| compound | symmetry | functional | remark | magnetization M [μB/atom] |
|---|---|---|---|---|
| Ba2NdSbO6 | R-3, no. 148 | r²SCAN+rVV10 | 4f moments left out | 0.00 |